DFT-r2SCAN gives Ca3MgU2N6 [C2/m, No. 12] a nearest neighbours (U–N) of 2.10 Å, a nearest neighbours (Mg–N) of 2.29 Å and a nearest neighbours (Ca–N) of 2.45 Å. r2SCAN+rVV10 gives Cs8Au3HBr4 [R-3m, No. 166] a nearest neighbours (Cs–H) of 3.43 Å, a nearest neighbours (Cs–Au) of 3.55 Å and a nearest neighbours (Cs–Br) of 3.56 Å. DFT-r2SCAN gives Pt5ZnP [P4/mmm, No. 123] a nearest neighbours (Pt–P) of 2.43 Å and a nearest neighbours (Pt–Zn) of 2.75 Å. r2SCAN+rVV10 gives RbCuScCl6 [C2, No. 5] a nearest neighbours (Cu–Cl) of 2.28 Å, a nearest neighbours (Sc–Cl) of 2.41 Å and a nearest neighbours (Rb–Cl) of 3.21 Å. DFT-r2SCAN gives Ti8PdSi2Bi4 [I-42m, No. 121] a nearest neighbours (Si–Si) of 2.51 Å, a nearest neighbours (Ti–Si) of 2.57 Å and a nearest neighbours (Pd–Bi) of 2.69 Å. DFT-r2SCAN gives Fe2RhCu [Cmmm, No. 65] a nearest neighbours (Fe–Cu) of 2.59 Å and a nearest neighbours (Fe–Rh) of 2.59 Å. r2SCAN+rVV10 gives KCd4Sb3 [R-3m, No. 166] a nearest neighbours (Cd–Sb) of 2.81 Å and a nearest neighbours (K–Sb) of 3.54 Å. r2SCAN+rVV10 predicts that C4H11B10ClNO3Re [P1, No. 1] has a nearest neighbours (B–Cl) of 1.83 Å.